First-principles data

* C22H12S2 (P1): r2SCAN+rVV10 hole effective mass m_h* at 7° from the b* axis 2.9 m_e, hole effective mass at 7 degrees from the crystallographic a direction 5.0 m_e, hole effective mass perpendicular to the ab plane 22 m_e
* CaBi2O4 (C2/m): r2SCAN+rVV10 hole mass 24° off the ab-plane normal 1.5 m_e, effective hole mass parallel to b 4.3 m_e, hole effective mass at 24 degrees from the crystallographic a direction 6.4 m_e
* K4In2Si8O21 (P2_1/c): r2SCAN meta-GGA hole effective mass at 2 degrees from the crystallographic a direction 8.7 m_e
* Cs3InAs2 (Ibam): r2SCAN+rVV10 hole effective mass along the a axis 1.3 m_e, m_h* (∥ c) 1.7 m_e, effective hole mass parallel to b 4.5 m_e